Computed values

According to PBEsol+D3, orthorhombic ordered Mg0.4Zn0.6O (Imm2, no. 44) (remark: doubtful: it includes the strain energy of another functional's geometry) has a formation enthalpy of -2.0 eV/atom. At the PBE level, the rhombohedral ordered AlP0.75As0.25 (11-20) surface (R3m, no. 160) (9.8 Å thick) shows a VBM depth below vacuum of 5.6 eV. At the HSEsol level, rhombohedral Ga7AsP3Sb3 (R3, no. 146) (remark: doubtful: it includes the strain energy of another functional's geometry) shows an alloy formation enthalpy from the R3 parent compounds Ga7As4Sb3 and Ga7P4Sb3 of 0.332 meV per atom. At the PBEsol level, AgInSn (Cm) (remark: doubtful: it includes the strain energy of another functional's geometry) shows a formation enthalpy of 0.1 eV/atom. According to LDA, a P_Rh (q = 0) center in cubic Rh2P (Fm-3m, no. 225) (24-atom simulation cell, Rh-rich chemical potentials) (remark: doubtful: it includes the strain energy of another functional's geometry) has a formation energy E_f of 4.5 eV. According to PBE, Sn substituting for In in InAl2N3 (P3m1) (25% Sn) has a lattice constant a of 3.253 angstrom, a cell parameter along the c axis of 8.124 angstrom, a mean dopant–neighbour distance over the 4 closest atoms of 2.100 angstrom and a relative change in volume per atom of 0.431 %. According to r2SCAN, La substituting for Ti in 1T-TiSe2 (P-3m1) (1 in 9) has a DOS within ~0.4 eV of EF of 0.242 states/eV per atom. At the r2SCAN level, Mg2CuAuF6 (Fm-3m) shows a DOS within ~0.4 eV of EF of 1.109 states/eV per atom.